First-principles data

Crystal & Symmetry & Method & Result \\
\hline
CsHoCdTe3 & Cmcm & r²SCAN+rVV10 & first-neighbor distance r(Cd–Te) 2.78 Å; first-neighbor distance r(Ho–Te) 3.10 Å; first-neighbor distance r(Cs–Te) 3.82 Å \\
scandium monogermanide & I41/amd, no. 141 & r²SCAN & smallest germanium–germanium separation d_min 2.65 Å; first-neighbor distance r(Sc–Ge) 2.76 Å \\
RbNa2CuO2 & I4mm, no. 107 & r²SCAN & first-neighbor distance r(Cu–O) 1.78 Å; first-neighbor distance r(Na–O) 2.31 Å; first-neighbor distance r(Rb–O) 2.89 Å \\
MnGeF4 & C2/c, no. 15 & r²SCAN+U & first-neighbor distance r(Ge–F) 2.07 Å; first-neighbor distance r(Mn–F) 2.08 Å \\